Computed values

We ran DD-RSH-CAM on Er on Si's site in GeSi3 [P-4m2] (an ordered alloy, on the 2g site with 2 Si + 2 Ge neighbours at a mean 2.38 Å) and found that its distance from the Er atom to its nearest neighbour, Ge (charge +1) is 2.69 Å, its displacement of the Er atom from the lattice site (charge +1) is 0.93 Å, its distance from the Er atom to its nearest neighbour, Si (charge 0) is 2.64 Å, its displacement of the Er atom from the lattice site (charge 0) is 1.45 Å, its distance from the Er atom to its nearest neighbour, Si (charge -1) is 2.80 Å and its displacement of the Er atom from the lattice site (charge -1) is 0.93 Å.